Computed values

[DFT (r2SCAN)] GaSb (gallium antimonide) (F4̄3m), under hydrostatic tension: distance between the Ga-Sb neighbours that the load stretches most (at 10% mean linear strain) = 2.922 Å, distance between the Ga-Sb neighbours that the load stretches most (at 12% mean linear strain) = 2.975 Å, distance between the Ga-Sb neighbours that the load stretches most (at 14% mean linear strain) = 3.029 Å, distance between the Ga-Sb neighbours that the load stretches most (at 16% mean linear strain) = 3.082 Å, distance between the Ga-Sb neighbours that the load stretches most (at 18% mean linear strain) = 3.135 Å